DFT results

With r2SCAN meta-GGA, we obtain for Mo$_{4}$TaNb$_{3}$ (space group No. 123) a density of states within about 0.2 eV of the Fermi energy of 0.624 states/eV per atom, a Hill-averaged shear modulus G$_{H}$ of 77.39 GPa, a Hill-averaged Young's modulus of 208.6 GPa, a c$_{11}$ of 397.5 GPa, a c$_{12}$ of 145.5 GPa and a c$_{13}$ of 143.8 GPa.
Calculations on Mn$_{2}$La$_{2}$CGe$_{2}$ (space group No. 12) with DFT (PBEsol) (remark: doubtful: the average over energy may be far from the value at the Fermi level itself, and can even change the other way) yield a density of states within about 0.2 eV of the Fermi energy of 0.921 states/eV per atom.
With DFT (PBEsol), we obtain for Co3CuInSb (space group P3m1) a density of states within about 0.2 eV of the Fermi energy of 0.769 states/eV per atom, a spin polarisation of the electronic states near the Fermi level of 13.82 % and a highest spin moment of any atom of 0.454 Bohr magnetons.
With HISS, we obtain for AuNi3Sn3 (space group Cm) a density of states within about 0.2 eV of the Fermi energy of 0.292 states/eV per atom.